Calculated properties

We ran r2SCAN+rVV10 on the etch step SF6(g) → 3 F (each on 1 Ru) + SF3 (near the surface, with no covalent bond to it), where the SF3 is held as a cation (SF6 breaking its S-F bond) on clean Ru(0001) surface (1.01 nm² cell) and found that its F-S distance at the transition state (a bond that the reaction breaks) is 1.69 Å and its lower bound on the transition state's imaginary frequency is 352 cm-1.